Computed values

Crystal, Theory, Length of the breaking Ti-N bond in the transition state [Å], "Imaginary frequency of the transition state (magnitude, rigid slab) [cm^-1]", net Bader charge of the adsorbate at the transition state [e], Zero-point energy correction to the forward activation energy [eV]
reaction TiCpN* → Ti(Cp)* + N* on N/Ti-terminated TiN(100), rev-vdW-DF2, 3.39, 105, -0.23, -0.04